Calculated properties

| Crystal | Symmetry | System | Method | Result |
|---|---|---|---|---|
| c-elemental silicon | - | complex of a substitutional Pt impurity and a substitutional B impurity, defect charge 0, electron spin 1/2, point symmetry close to C_3v | HSE06 | net spin on all the B atoms 0.27 electrons; net spin on all the Pt atoms 0.14 electrons; net spin on all the Si atoms 0.58 electrons |
| 4H-carborundum | - | complex of a N substitutional on C and a B substitutional on C, 4H polytype, charge +1, spin 1/2, on the hexagonal site of C and the quasi-cubic site of C, about C1 symmetry | PBEsol on HSE06 geometries | net spin on all the B atoms 0.23 electrons; net spin on all the C atoms 0.57 electrons; net spin on all the N atoms 0.01 electrons; net spin on all the Si atoms 0.19 electrons |
| α-quartz silicon(IV) oxide | - | complex of F at an interstitial site and a B substitutional on Si, -1 charge state, S = 1/2, symmetry close to C1 | PBEsol on HSE06 geometries | net spin on all the B atoms 0.00 electrons; net spin on all the F atoms 0.01 electrons; net spin on all the O atoms 1.00 electrons; net spin on all the Si atoms -0.01 electrons |
| beta-trisilicon tetranitride | - | complex of a B substitutional on Si and a B substitutional on Si, Q = -1, S = 1/2, point group ~Cs | HSE06 | net spin on all the B atoms -0.02 electrons; net spin on all the N atoms 1.02 electrons; net spin on all the Si atoms 0.01 electrons |
| boron nitride (BN) | F$\bar{4}$3m, no. 216 | nitrogen–boron divacancy, Q = -1, S = 1/2, point group ~Cs | r²SCAN on HSE06 geometries | net spin on all the B atoms -0.02 electrons; net spin on all the N atoms 1.02 electrons |